First-principles data

| crystal | symmetry | case | functional | remark | result | expt. |
|---|---|---|---|---|---|---|
| trigonal Rh2CoAl | P3m1 | (11-20) surface, thickness t = 4.0 Å | DFT (PBEsol) | - | magnetic moment per atom 0.47 μB per atom | - |
| orthorhombic Cu2O3 | Fdd2 | (110) surface, thickness t = 7.5 Å | DFT-LDA | - | calculated energy gap 0.00 eV | - |
| NbMoSe2Te2 | P-6m2 | Br substituting for Te, 1 in 8 | DFT-LDA | doubtful: the cells may differ in a second way, such as a distortion that only some of them made, so their differences needn't come from the stated change | density of electronic states g(E) within roughly 0.4 eV on either side of the Fermi level 0.403 states/eV per atom | - |
| SiO2 | Ibam | - | MACE-MPA-0 (machine-learned potential) | - | E_f -2.97 eV atom⁻¹ | SiO2 (crII): formation enthalpy -910.7 kJ/mol (298.15 K, crystalline, low-temperature phase) |
| orthorhombic TbNiAl2 | Cmcm | - | PBEsol+DMFT | - | maximum dynamically screened moment of a d shell in the paramagnetic state 0.000 μ_B; largest instantaneous d-shell moment m_inst 0.985 μ_B; QP mass enhancement 1.036 | - |
| WGe2 | - | (101)-oriented slab, roughly 12 angstroms thick | DFT-LDA | - | density of electronic states g(E) within roughly 0.2 eV on either side of the Fermi level 0.407 states/eV per atom | - |
| tetragonal ZrIr2Pd | P4/mmm | Pd(Zr)^0, 32-atom supercell, referenced to the pure elements | r2SCAN meta-GGA | - | ΔEf 4.44 eV | - |
| orthorhombic LaRh2P2 | Fmmm | Te(P) (4-fold site), 1 out of 12 | SOGGA | doubtful: it includes the strain energy of another functional's geometry | substitutional energy 2.10 eV | - |
| monoclinic TaNb3O10 | Pm | - | r2SCAN meta-GGA | - | mean interatomic distance between tantalum and its 5 nearest neighbouring atoms 1.928 Å; mean interatomic distance between niobium and its 5 nearest neighbouring atoms 1.927 Å | - |
| tetragonal Mg4IrCu | P4/mmm | Cu(Mg)^0 (13-fold site), 24-atom supercell, referenced to the pure elements | r2SCAN meta-GGA | - | ΔEf 0.91 eV | - |
| tetragonal Y2HfN3 | I4/mmm | Hf(Y)^0, 30 atoms per supercell | HSE06 hybrid DFT | - | density of electronic states g(E) within roughly 0.4 eV on either side of the Fermi level 0.169 states/eV per atom | - |
| Hf3Ti2C2N3 | Imm2 | - | DFT-LDA | - | density of electronic states g(E) within roughly 0.2 eV on either side of the Fermi level 0.305 states/eV per atom | - |